DFT results

crystal, system, method, remark, "infrared intensity I⊥ (per cell, field perpendicular to the surface plane) [km/mol]"
α-cristobalite SiO₂(101) slab bearing 4.9 single silanols (≡Si-OH) per square nanometer of surface, "band of the rock of CH2 bonded to two C (mixed with the C-C stretch of CH2 bonded to two C; the 3rd highest in wavenumber of 5 such; one mode per cell) at the reacting site after the step O-H* + Ir(EtCp)(cod) → O-Ir(cod)* + EtCpH (cod = 1,5-cyclooctadiene), in-plane cell area of 1.6 nm²", GGA-PBEsol, not checked against measurements; another conformer than in r2SCAN+rVV10; the product may have lower forms, 0.2